DFT results

compound, system, theory, remark, result
gaseous ZrCp(NMe2)2⁻, "singlet, anion of: (cyclopentadienyl)bis(dimethylamido)zirconium", r2SCAN-D4//ωB97X-D3(BJ), a ground state's spin is unsure; more diffuse functions might bind the anion more; the ion is at best metastable, S–T gap E_triplet − E_singlet (without ZPVE) 0.01 eV
gaseous trimethyl(methylcyclopentadienyl)platinum (Pt(MeCp)Me3), "Pt atom (bonded to 8 C), isolated gas-phase molecule", r2SCAN on r2SCAN+rVV10 geometries, -, Pt Bader charge (ground state) 0.48 e; Bader charge of Pt with the core hole (hole charge included) 0.45 e
"single Ru adatom on 4H-SiC(0001), with one H on each top Si atom", any adsorbate–surface reaction included, HSE06+D3(BJ)//r2SCAN+rVV10, "the same calculation in r2SCAN+rVV10 missed its lab check; it reacts with the surface, and a lower structure may well be missing", binding energy relative to the free atom (positive = bound) 2.93 eV
bimolecular gas-phase abstraction step CH₃ + NbF₅ → CH₃F + NbF₄, -, PBE0-D3(BJ)//ωB97X-D3(BJ), the same calculation in ωB97M-V missed its lab check on activation energies, "Δ‡H at 298 K (doublet PES, referenced to separated reactants) 87.1 kJ/mol"
reaction Rh(cod)(Cp)* → Rh(cyclo[CCHCHCHCH])(cod)* + H* on Rh(111), "cod: 1,5-cyclooctadiene", harmonic transition-state theory on optB88-vdW//rev-vdW-DF2, the same calculation in rev-vdW-DF2 missed its lab check on barriers, "log10 of the forward rate constant in s⁻¹ at 200 °C 9.2; log10 of the forward rate constant in s⁻¹ at 300 °C 9.8; log10 of the forward rate constant in s⁻¹ at 400 °C 10.3; 300 °C reverse rate constant per site at unit coverages, log10(k/s⁻¹) -7.4; log10 γ at 300 °C, γ = reaction probability per gas-surface collision 0.0"
adlayer of Me-amd on Sc/Si-terminated ScSi(010) (axes c < a < b), "1.6 nm² cell, Me-amd: N,N'-dimethylacetamidinate", optB88-vdW//rev-vdW-DF2, not checked against measurements, "coverage-dependent average formation energy per adsorbate, θ = 0.6 nm⁻², relative to CH₄, NH₃ and H₂ in the gas phase 1.77 eV; coverage-dependent average formation energy per adsorbate, θ = 1.3 nm⁻², relative to CH₄, NH₃ and H₂ in the gas phase 1.72 eV; coverage-dependent average formation energy per adsorbate, θ = 1.9 nm⁻², relative to CH₄, NH₃ and H₂ in the gas phase 1.65 eV; coverage-dependent average formation energy per adsorbate, θ = 2.5 nm⁻², relative to CH₄, NH₃ and H₂ in the gas phase 1.66 eV; coverage-dependent average formation energy per adsorbate, θ = 3.1 nm⁻², relative to CH₄, NH₃ and H₂ in the gas phase 1.65 eV; coverage-dependent average formation energy per adsorbate, θ = 3.8 nm⁻², relative to CH₄, NH₃ and H₂ in the gas phase 1.97 eV"
"BPSG (Si₂₈B₆P₄O₇₅ model, Si:B:P = 14:3:2)", "reaction P-O + H2 → P-H + H-O of one molecule with one P-O bond, one scissile bond (1.58 Å, chosen for a low TS), attacked P center bound to 4 O, leaving-group O to 1 P and 1 Si at 122° to the scissile bond", r2SCAN+rVV10, "barely checked against measurements; the glass is a bond-switching model; probably about 0.2 eV too low, to judge by coupled cluster on molecules; the highest of 3 saddles; the H passes by way of another atom; a higher saddle may lie on the way", relative TS energy ΔETS (w.r.t. the gas-phase reactant and guest-free glass) 0.98 eV; Ea (from the molecule's lowest state next to the bond) 1.05 eV
gaseous SF5Br, name: bromopentafluorosulfur, PBE0-D3(BJ)//ωB97X-D3(BJ), -, adiabatic ionization potential 10.96 eV